DFT results

With r2SCAN, we obtain for Zn2SnO4 (P4122) with Zr on 6.25% of the Sn sites (7.7×10²⁰ cm⁻³) (periodic array of neutral dopants, at the undoped r2SCAN lattice) (remark: not checked against measurements) a mean stress-free linear lattice strain of 0.043 %, a strain along the c axis if the cell were allowed to relax of 0.021 %, a stress-free strain perpendicular to c of 0.055 %, a lattice strain Δa/a0 normalised by the number of dopant atoms per unit volume of 0.56 Å^3 and a calculated band gap change due to dopant-induced lattice strain alone of -0.005 eV.
Calculations on ZnSe (F-43m) at 6.25% N occupancy of the Se site (1.4×10²¹ N atoms per cm³) (periodic array of neutral dopants, at the undoped r2SCAN lattice) with r2SCAN (remark: not checked against measurements) yield a mean stress-free linear lattice strain of -1.316 %, a lattice strain Δa/a0 normalised by the number of dopant atoms per unit volume of -9.58 Å^3 and a calculated band gap change due to dopant-induced lattice strain alone of 0.169 eV.